First-principles data

C replacing Si near the SiO2/4H-SiC interfaces on both polar faces (model 3), in 4H-SiC at a depth of 1.6 Å from its C-face (000-1) interface with SiO2 (no. 2), 4 C in the site's first shell / hybrid DFT (HSE06) (remark: one site in one model; one charge is only metastable; this method missed its lab check) / 0/-1 CTL referenced to the 4H-SiC VBM: 3.82 eV / EC − ε(0/-1) of 4H-SiC: -0.69 eV / thermodynamic transition level ε(0/-1) relative to the valence band maximum of amorphous SiO2: 6.48 eV / trap depth below the conduction band of amorphous SiO2, 0/-1 transition: 0.99 eV